Calculated properties

VNi2Al (space group Fm-3m), (110) surface, 6.1 Å film by HSE06 => density of states within about 0.2 eV of the Fermi level 0.598 states/eV per atom
MgSc3Au2(101) surface (space group P4/mmm), 13.0 Å thin film by LDA => density of states within about 0.2 eV of the Fermi level 1.098 states/eV per atom